Calculated properties

According to r²SCAN, a (10-10)-cut slab of Zn2Ni2NbTi (thickness ≈ 15 Å) has a DOS near EF (about ±0.2 eV) of 0.683 states/eV per atom.

According to r2SCAN+SOC, a neutral Al-on-Mg antisite (site 2 of 2) in Mg3Ag12Al (P4/mmm) (32-atom cell) has a DOS near EF (about ±0.4 eV) of 0.297 states/eV per atom.

At the LDA level, Ni2Pd5 (100) (I4/mmm, No. 139) (5.4 Å thick film) (remark: doubtful: the cells may differ in a second way, such as a distortion that only some of them made, so their differences needn't come from the stated change) shows an E_vac − EF of 5.19 eV.

According to r²SCAN, a neutral vacancy on the Se sublattice in Bi2Sc3Se (C2/m, No. 12) (36-atom host supercell) has a DOS near EF (about ±0.4 eV) of 0.453 states/eV per atom.

At the mBEEF level, PbMgBa6O2 (Fm-3m, No. 225) shows a DOS near EF (about ±0.4 eV) of 0.656 states/eV per atom.

According to WC, MgKSbCl6 (P312, No. 149) has an atomic volume of 29.8 Å³/atom.

According to GGA-PBEsol, NbTiCN (001) (C2/m, No. 12) (15.5 Å thick film) has a specific surface energy of 1.96 J m⁻².

At the r²SCAN level, SrCaRuGa (Pm) shows an atomic volume of 31.1 Å³/atom.

At the PET-MAD-S 1.6 (machine-learned potential) level, ordered Sr0.5Ca0.5Sn3 (R-3m, No. 166) shows a VRH shear modulus G of 15.00 GPa, an E_VRH of 39.18 GPa, a C11 of 59.80 GPa, a C12 of 22.10 GPa, a C13 of 24.01 GPa and a C33 of 45.06 GPa.

According to PET-OMAD-S (machine-learned potential), Ta2RuN3 (P-62m) has a VRH shear modulus G of 129.6 GPa, an E_VRH of 342.6 GPa, a C11 of 464.7 GPa, a C12 of 287.1 GPa, a C13 of 167.1 GPa and a C33 of 720.8 GPa.

According to r²SCAN, Sb at the Se position (next to 3 Zr) in ZrHf2Se2Te4 (P3m1, No. 156) (1 out of 8) has a DOS near EF (about ±0.4 eV) of 0.190 states/eV per atom.

According to GGA-PBEsol, a neutral vacancy on the As sublattice (site 1 of 2) in Ga3N2As (P3m1, No. 156) (36-atom host supercell) has a DOS near EF (about ±0.4 eV) of 0.095 states/eV per atom.

At the r²SCAN level, Ge at the Bi position in BiGaSr4 (C2/c, No. 15) (1 out of 4) shows a substitution energy E_sub of 1.08 eV.

According to r²SCAN, Ni2NpGe2 (I4/mmm, No. 139) (remark: not the ground state) has a DOS near EF (about ±0.2 eV) of 1.017 states/eV per atom, a spin polarization near the Fermi level of -5.19 % and a maximum site-projected spin moment of 3.754 μB.

According to PET-OMat-S (machine-learned potential), Fe5Sb4 (I4/m) has a K0 of 67 GPa.

According to r2SCAN+SOC, Li at the Mg position in W2MgO6 (Pmn21, No. 31) (1 out of 4) (remark: doubtful: it includes the strain energy of another functional's geometry) has a substitution energy E_sub of -0.16 eV.

At the r2SCAN+rVV10 level, As at the Te position (site 2 of 6) in BiSb2GaTe6 (P1, No. 1) (1 out of 18) (remark: doubtful: the cells may differ in a second way, such as a distortion that only some of them made, so their differences needn't come from the stated change) shows a substitution energy E_sub of 0.47 eV.

At the r2SCAN+SOC level, InCdAsS (R3m, No. 160) (remark: doubtful: it includes the strain energy of another functional's geometry) shows an enthalpy of formation of -0.59 eV/atom.

At the r2SCAN+rVV10 level, Sn at the Bi position in Bi2RuLiO6 (P21/c, No. 14) (1 out of 8) (remark: not the ground state; doubtful: it includes the strain energy of another functional's geometry) shows a substitution energy E_sub of -0.76 eV.

According to GGA-PBEsol, the (010) surface of Sr2GdO4 (Pbam) (15.1 Å film) has an E_vac − EF of 4.22 eV.

According to r²SCAN, Ni3Te2Se4 (010) (C2/m, No. 12) (3.7 Å thick film) has an E_vac − EF of 4.93 eV.

According to GGA-PBEsol, a (101)-cut slab of Cr8Mo (approx. thickness: 8 Å, orientation: {310} (parent cubic basis), substitution: Fe for outermost Cr) has a net spin moment of 0.45 Bohr magnetons per atom.

According to LDA, a neutral In-on-Ti antisite (next to 2 In and 10 Ti) in Ti5In (P-62m) (36-atom cell, In-rich) (remark: doubtful: it includes the strain energy of another functional's geometry) has an E_f of -0.69 eV.

At the MACE-MPA-0 (machine-learned potential) level, AuCs5Br4 (110) (I4/mmm, No. 139) (14.4 Å thick film) shows a specific surface energy of 0.09 J m⁻².